## AlN, Al-site C, net spin 1 μB at charge 0 and 0 μB at charge -1
HSE06 + one-dimensional multiphonon theory results
remark: from an extrapolated curve; other routes probably dominate; such values missed their lab check badly, and real capture can be far faster
direct MPE hole capture cross section at 300 K (initial charge -1): 3.1e-20 cm²
direct MPE hole capture cross section at 150 K (initial charge -1): 3.4e-20 cm²
direct MPE hole capture cross section at 450 K (initial charge -1): 6.8e-20 cm²
hole capture coefficient C<sub>p</sub> at 300 K by direct multiphonon capture, initial charge state -1: 2.9e-13 cm³/s
thermal activation energy of σ<sub>p</sub> near 300 K, hole capture by the defect in charge state -1: 0.03 eV

## ordered Hf<sub>0.5</sub>Zr<sub>0.5</sub>O<sub>2</sub> (Pc), pair made of interstitial H and Hf-site W, net spin 2 μB at charge -1 and 1 μB at charge -2, in a metastable form at charge -1
HSE06 + one-dimensional multiphonon theory results
remark: such values missed their lab check badly, and real capture can be far faster
σ<sub>n</sub> (direct multiphonon, 300 K, q = -1): 2.9e-16 cm²
σ<sub>n</sub> (direct multiphonon, 150 K, q = -1): 1e-16 cm²
σ<sub>n</sub> (direct multiphonon, 450 K, q = -1): 4.2e-16 cm²
direct multiphonon electron capture coefficient at 300 K for the defect in charge state -1: 2.5e-09 cm³/s
activation energy of the electron capture cross-section near 300 K, charge state -1: 0.03 eV